Simulation summary

At the ωB97X-D3(BJ) level, the gas-phase oxidative addition of CH<sub>3</sub>OH to Pt(CH<sub>3</sub>)<sub>2</sub>(CO) to form PtH(CH<sub>3</sub>O)(CH<sub>3</sub>)<sub>2</sub>(CO) (remark: a species has a lower, rearranged form; the path may end in a higher isomer of the product) shows a reaction entropy at 298 K and 1 bar of -174.0 J/(mol K) and a zero-point contribution to the reaction enthalpy of 2.9 kJ/mol. At the rev-vdW-DF2 on r2SCAN+rVV10 geometries level, one In atom on defect-free freestanding single-layer InSe (remark: the same calculation in r2SCAN+rVV10 missed its lab check; may not be converged) shows an energy relative to the free atom (at the transition state for passing through) of 0.56 eV. According to HSE06, Ga on As's site near the interface of HfO2 on GaAs(110) (7.3 Å into the GaAs from interface 1, the upper (110) face of GaAs against HfO2, at a site bonded to 4 Ga) (remark: one site in one model; this method missed its lab check) has a vertical level above valence band of GaAs (charge -1 to -2) of 0.92 eV, a relaxation energy after the vertical transition (charge -1 to -2) of 0.25 eV, a vertical level above valence band of GaAs (charge -2 to -1) of 0.45 eV, a relaxation energy after the vertical transition (charge -2 to -1) of 0.22 eV and a mass-weighted displacement ΔQ between the charge states (-1/-2) of 3.1 amu^½ Å. At the r2SCAN+rVV10 level, orthorhombic (oIII, Pca2_1) ZrO<sub>2</sub> with 1.56% of its oxygen sites left vacant without charge compensation ((111)-oriented film under 0% in-plane biaxial strain, Zr<sub>32</sub>O<sub>63</sub> cell, homogeneous switching through the tetragonal structure) (remark: this method missed its lab check; real films switch at far lower fields) shows an intrinsic coercive field from the path's steepest slope (forward) of 10.8 MV/cm and an intrinsic coercive field from the path's steepest slope (backward) of 10.8 MV/cm. At the HSE06 level, a Ta substitutional on Hf paired with a Sc substitutional on Hf (Ta<sub>Hf</sub>–Sc<sub>Hf</sub>) in ordered Hf<sub>0.5</sub>Zr<sub>0.5</sub>O<sub>2</sub> (space group Pc, #7) (polar orthorhombic phase, Hf and Zr in alternate (001) planes, charge -1, spin 1/2, about C1 symmetry, nucleus: Zr with 7 O at 2.04 to 2.26 Å, 3.44 Å from the atom with the most spin) shows a net spin on the atom (in its Voronoi cell) of 0.009 electrons, a net s spin on the atom (in its PAW sphere) of 0.002 electrons and a net d spin on the atom (in its PAW sphere) of 0.007 electrons. At the ωB97X-D3(BJ) level, the gas-phase abstraction Ti(N(CH3)2)2Cl2 + NH2 → Ti(CH3NCH2)(N(CH3)2)Cl2 + NH3 shows an activation entropy at 298 K and 1 bar (from separated reactants, doublet path) of -170.1 J/(mol K) and a zero-point contribution to the activation enthalpy (from separated reactants, doublet path) of 2.9 kJ/mol. At the r2SCAN molecular dynamics level, the recoil ejection of Mo from the surface of initially bare Mo(110), then modified (added H: 21.5 per nm²) (kick along the outward normal to the Mo atom, which has 10 Mo-Mo and 4 Mo-H bonds to the surface and lies 1.17 Å below the highest atom, 0.84 nm² cell at 0 K, one trajectory after a recoil of 10.13 eV) shows a rise of the Mo (at 112.48 fs) of 3.51 Å, a rise of the Mo (at 149.63 fs) of 4.01 Å and a rise of the Mo (at 202.14 fs) of 4.51 Å. According to harmonic transition-state theory on r2SCAN+rVV10//rev-vdW-DF2, the reaction Rh(acac)(cod)* → Rh(cod)* + acac* on Rh(211) precovered with 5.6 CH3 per nm² (1.78 nm² cell, acac: acetylacetonate, cod: 1,5-cyclooctadiene) (remark: the same calculation in rev-vdW-DF2 missed its lab check on clean surfaces' barriers; the barrier may be too high, as the path starts above the reactants' lowest state; DFT didn't follow the whole path; the slab's lower magnetic state isn't used; may be too fast, as any rise to the separated fragments isn't counted) has a log10 of the forward rate constant in s⁻¹ (200 °C) of 8.4, a log10 of the forward rate constant in s⁻¹ (300 °C) of 9.3, a log10 of the forward rate constant in s⁻¹ (400 °C) of 10.0 and a log10 of the reaction probability per collision from the gas (300 °C, if the layer doesn't block it) of 0.0.